A C atom (in a molecule with no bond to the surface; bonded to 3 H and C; one of 4 alike) of intact adsorbed SiH2(NEt2)2 on amorphous SiO2 with 4.1 OH groups/nm² (coverage 0.69 per nm²) was studied in r2SCAN ΔSCF on r2SCAN+rVV10 geometries (remark: its lab check passed, but had no case like this; one small patch, and a learned potential made the glass; the surface is metastable, as it has a lower form), where its C 1s XPS peak position on a binding-energy scale zeroed at the adsorbate-free surface's vacuum level and calibrated with one measured line equals 290.11 eV.
Within HSE06 on r2SCAN geometries, an O atom (neighbours Zn at 1.98 Å (which has 4 O), In at 2.09 Å (5 O), In at 2.30 Å (6 O), In at 2.31 Å (5 O); 2.71 Å from the defect) at interstitial H (charge -1; as H on metal; nearest metals In at 1.8 Å, In at 2.6 Å, In at 2.7 Å, In at 3.0 Å and In at 3.1 Å) in amorphous indium-zinc oxide (5:1 In:Zn) (remark: such values missed their lab check; a learned potential made the glass; usually not the lowest form at this charge) is found to have a ¹⁷O quadrupole coupling C_Q (eQV_zz/h) of 3.44 MHz and an asymmetry η_Q of the quadrupole coupling tensor of 0.26.
Within r²SCAN, a Se substitutional neighboring an interstitial O atom in diamond cubic Si (net spin 0 μB at charge +2 and 1 μB at charge +1) (remark: such values missed their lab check) is found to have a full width at half maximum of the emission band at 0 K for electron capture at charge +2 of 0.07 eV and an emission linewidth at 0 K for hole capture by the +1 charge state of 0.08 eV.
The reaction HfCpCl3 → Hf(C5H5)Cl2* + Cl* (HfCpCl3 = trichloro(cyclopentadienyl)hafnium) at a full inhibitor layer of bis(dimethylamino)dimethylsilane (bound by SiMe2(NMe2)2 → SiC6H17N2* + ½ H2; 1.9 per nm²) on Ru(0001) (clean surface) (1.57 nm² cell) was studied in r2SCAN+rVV10 (remark: not checked against measurements; the inhibitors move aside, over an unknown barrier), where its reaction energy to the adsorbed products, relative to the separated reactants equals -1.23 eV.
An O atom (bonded to 1 In, 1 Ga and 1 Zn; 3.72 Å from the defect) at interstitial H (charge +1; as a hydroxyl; nearest metals Zn at 2.5 Å, In at 2.7 Å, Ga at 3.2 Å, Ga at 3.4 Å and Zn at 3.5 Å) in low-density amorphous structure of InGaZnO4 at 5.24 grams per cubic centimetre was studied in r²SCAN (remark: not checked against measurements; a learned potential made the glass; without the cell's charged background, about 0.2 eV higher per unit of positive charge; with the core hole its sign may differ), where its ΔE_B(O 1s, initial state) with respect to the pristine-film O average equals 0.12 eV and its initial-state ΔBE(O 1s) vs. the same atom without the defect equals 0.18 eV.
monoclinic (P21/c) ZrO2 with Y on 6.25% of the cation sites, Si on 3.12% of the cation sites and compensating vacancies on 1.56% of the O sites (stress-free, one quasi-random Zr29Y2SiO63 cell) was studied in r2SCAN+rVV10, where its ε_r^S (static, mean) equals 19.2, its lowest principal static κ at fixed strain equals 16.6, its intermediate principal static κ at fixed strain equals 19.3 and its largest principal static dielectric constant at fixed strain equals 21.8.
the gas-phase reaction TeH(OMe) → TeH + OMe was studied in a collision-limit estimate on CCSD(T)//PBE0-D3(BJ) (remark: not checked against measurements; spin-orbit coupling is treated only roughly), where its maximum possible log10 k∞ at 200 °C, k∞ in s⁻¹ equals -5.4, its maximum possible log10 k∞ at 300 °C, k∞ in s⁻¹ equals -1.5 and its maximum possible log10 k∞ at 400 °C, k∞ in s⁻¹ equals 1.2.
D019 MoRh3 (P63/mmc) ((10-10) top surface, current in that plane and perpendicular to [0001], single crystal with fully diffuse surfaces) was studied in r2SCAN + a Boltzmann size-effect model (remark: not checked against measurements; its bulk resistivity comes from a calculation that missed its lab check), where its resistivity of a 5 nm wide square wire at 295 K equals 38.9 uOhm cm, its resistivity of a 10 nm wide square wire at 295 K equals 29.4 uOhm cm and its resistivity of a 20 nm wide square wire at 295 K equals 24.6 uOhm cm.